Simulation summary

Mo3S8W (Imm2, orthorhombic), biaxially strained by -1% in the (010) plane / r2SCAN+D3(BJ) / atomic volume 17.6 Å³ per atom
cubic perovskite HfO3Sr, uniaxial strain ε = +1.6% along [110] / optB88-vdW / atomic volume 14.0 Å³ per atom
Mg2N4SiSn (I-4, tetragonal), +4.5% equibiaxial strain in (001), other strain components zero / HSE06@PBE / calculated E_gap 2.79 eV
CoNiW2 (P4/mmm, tetragonal), at the lattice parameters of Fe2CoNi / DFT (PBEsol) (remark: doubtful) / mean Fermi speed 2.763 10⁵ m/s
AgBrClNa (R3m, rhombohedral), biaxially strained by -0.75% in the (0001) plane / DFT (PBEsol) / calculated Eg (direct) 2.208 eV
FeSb3Sc5 (P63/mcm, hexagonal) / DFT (PBE) (remark: doubtful) / average distance from the Fe site to its 6 nearest neighbors 2.629 angstrom
Ge2HfSi (R3m, rhombohedral) / DFT (PBEsol) (remark: doubtful) / density of states N(E) averaged over approximately EF ± 0.2 eV 0.332 states/eV per atom
MgZnO2 (P-6m2), -1.5% biaxial strain in the (10-10) plane / rigid-ion Morse (force field) / strain energy 2.490 meV atom⁻¹ / avg. in-plane stress (+ = tension) -2.467 GPa
zinc-blende CSi, under 12 GPa pressure / GW (G0W0 from PBE) / calculated E_gap 2.20 eV; vs experiment: CSi (β (cubic, 3C), F-43m) at ambient pressure: band gap 2.3 eV
BaF4Sr (P4/nmm, tetragonal), +1% equibiaxial strain in (001), other strain components zero / HSE06@PBE / calculated E_gap 8.77 eV
TaSbO5 (Amm2) / DFT (PBEsol) / ΔE relative to the Pmma configuration -4.204 meV atom⁻¹
LiFePO4 (Fdd2) / DFT (PBEsol) / calculated E_gap 0.00 eV
Ba3O9SrTa2 (P-3m1, trigonal), biaxially strained by -1.6% in the (11-20) plane / DFT (PBEsol) / electron band mass 0.68 mₑ
O2Zr (P42/nmc, tetragonal) / r2SCAN meta-GGA (remark: doubtful: it includes the strain energy of another functional's geometry) / relative total energy (Pca21 phase taken as zero) 11.32 meV atom⁻¹
AuBi2CuSn6 (C2, monoclinic) / DFT (PBEsol) / density of states N(E) averaged over approximately EF ± 0.2 eV 0.465 states/eV per atom
NiSi2 (Fm-3m) / r2SCAN meta-GGA (remark: without LO-TO splitting) / top zone-centre optical mode 334 cm^-1